Calculations on a fluorine–fluorine defect pair (F$_{\mathrm{O}}$–F$_{\mathrm{O}}$) in MgO (charge +1, spin 1/2, about D2h symmetry, nucleus: Mg with 4 O at 2.02 to 2.09 Å, with the most spin, mean of 2 alike) with DFT-HSE06 (remark: this charge is never the stable one; the isotropic part lacks core polarization) yield an isotropic ²⁵Mg hyperfine coupling a of -77.7 MHz and an axial ²⁵Mg hyperfine coupling b (A∥ = a + 2b) of -2.26 MHz.